Simulation summary

SnAgNaMgS₄ [I-4, No. 82] was studied in r2SCAN meta-GGA (remark: doubtful: the cell and its end members may not have kept one structure), where its formation energy referenced to the I-4 phases of MgAg₂SnS₄ and MgNa₂SnS₄ equals 15.48 meV atom⁻¹.